Calculated properties

We ran optB88-vdW//rev-vdW-DF2 on the N₂H₄/Ru(101̄5) adsorption system (remark: the same calculation in rev-vdW-DF2 missed its lab check on binding energies) and found that its harmonic free energy of adsorption at 10 Pa (200 °C) is -0.73 eV, its harmonic free energy of adsorption at 10 Pa (300 °C) is -0.48 eV and its harmonic free energy of adsorption at 10 Pa (400 °C) is -0.23 eV.

When adsorbed Ti(C₆H₆)₂ on Al-terminated Al₃Ti(110) is calculated with optB88-vdW//rev-vdW-DF2 (remark: the same calculation in rev-vdW-DF2 missed its lab check on binding energies), the harmonic free energy of adsorption at 10 Pa (200 °C) is 0.43 eV, the harmonic free energy of adsorption at 10 Pa (300 °C) is 0.68 eV and the harmonic free energy of adsorption at 10 Pa (400 °C) is 0.94 eV.

When the Si-terminated MoSi₂(101̄1) slab (hexagonal bulk structure) with MoI₄ adsorbed is calculated with rev-vdW-DF2 (remark: this method missed its lab check on binding energies; the surface itself rearranges), the harmonic free energy of adsorption at 10 Pa (200 °C) is -2.12 eV, the harmonic free energy of adsorption at 10 Pa (300 °C) is -1.81 eV and the harmonic free energy of adsorption at 10 Pa (400 °C) is -1.50 eV.

When SiCl₃N(CH₃)₂ on Co/Si-terminated CoSi(100) is calculated with r2SCAN+rVV10//rev-vdW-DF2 (remark: the same calculation in rev-vdW-DF2 missed its lab check on binding energies; an adsorbed state has a lower form, perhaps behind a barrier; the slab's lower magnetic state isn't used), the harmonic free energy of adsorption at 10 Pa (200 °C) is 0.21 eV, the harmonic free energy of adsorption at 10 Pa (300 °C) is 0.49 eV and the harmonic free energy of adsorption at 10 Pa (400 °C) is 0.76 eV.

We ran r2SCAN+rVV10//rev-vdW-DF2 on CH₃NCH₂ on the Sc/Si-terminated ScSi(010) surface (c < a < b setting) (remark: the same calculation in rev-vdW-DF2 missed its lab check on binding energies; the program warned about an electronic state) and found that its harmonic free energy of adsorption at 10 Pa (200 °C) is -0.64 eV, its harmonic free energy of adsorption at 10 Pa (300 °C) is -0.38 eV and its harmonic free energy of adsorption at 10 Pa (400 °C) is -0.13 eV.

We ran r2SCAN+rVV10//rev-vdW-DF2 on Mo(N(CH3)2)4 adsorbed on Mo(111) (remark: the same calculation in rev-vdW-DF2 missed its lab check on binding energies) and found that its harmonic free energy of adsorption at 10 Pa (200 °C) is -2.27 eV, its harmonic free energy of adsorption at 10 Pa (300 °C) is -1.91 eV and its harmonic free energy of adsorption at 10 Pa (400 °C) is -1.56 eV.

We ran RPBE//rev-vdW-DF2 on RuF₄ adsorbed at the Ru/Si-terminated (110) face of CsCl-type RuSi (remark: the same calculation in rev-vdW-DF2 missed its lab check on binding energies) and found that its harmonic free energy of adsorption at 10 Pa (200 °C) is -0.79 eV, its harmonic free energy of adsorption at 10 Pa (300 °C) is -0.48 eV and its harmonic free energy of adsorption at 10 Pa (400 °C) is -0.18 eV.

When the cyclic fragment cyclo[C(CH₃)(SiH₃)CHCHCHCH] on the Si-terminated PtSi(011) slab (cell axes b < a < c) is calculated with rev-vdW-DF2 (remark: this method missed its lab check on binding energies), the harmonic free energy of adsorption at 10 Pa (200 °C) is -0.37 eV, the harmonic free energy of adsorption at 10 Pa (300 °C) is -0.07 eV and the harmonic free energy of adsorption at 10 Pa (400 °C) is 0.22 eV.

We ran r2SCAN+rVV10//rev-vdW-DF2 on HI on Al/Ni-terminated NiAl(110) (remark: the same calculation in rev-vdW-DF2 missed its lab check on binding energies; some starts fell apart, so it may be short-lived) and found that its harmonic free energy of adsorption at 10 Pa (200 °C) is 0.58 eV, its harmonic free energy of adsorption at 10 Pa (300 °C) is 0.78 eV and its harmonic free energy of adsorption at 10 Pa (400 °C) is 0.98 eV.

When NbCp(CO)4 adsorbed on Si-terminated NbSi2(10-12) is calculated with optB88-vdW//rev-vdW-DF2 (remark: the same calculation in rev-vdW-DF2 missed its lab check on binding energies; some starts fell apart, so it may be short-lived), the harmonic free energy of adsorption at 10 Pa (200 °C) is 0.03 eV, the harmonic free energy of adsorption at 10 Pa (300 °C) is 0.35 eV and the harmonic free energy of adsorption at 10 Pa (400 °C) is 0.66 eV.

When adsorbed SiBr₃N(CH₃)₂ on Si-terminated TaSi₂(101̄2) is calculated with optB88-vdW//rev-vdW-DF2 (remark: the same calculation in rev-vdW-DF2 missed its lab check on binding energies), the harmonic free energy of adsorption at 10 Pa (200 °C) is 0.53 eV, the harmonic free energy of adsorption at 10 Pa (300 °C) is 0.82 eV and the harmonic free energy of adsorption at 10 Pa (400 °C) is 1.11 eV.

We ran r2SCAN+rVV10//rev-vdW-DF2 on CH3Cl adsorbed on Al/Sc-terminated Al3Sc(111) (remark: the same calculation in rev-vdW-DF2 missed its lab check on binding energies) and found that its harmonic free energy of adsorption at 10 Pa (200 °C) is 0.44 eV, its harmonic free energy of adsorption at 10 Pa (300 °C) is 0.65 eV and its harmonic free energy of adsorption at 10 Pa (400 °C) is 0.86 eV.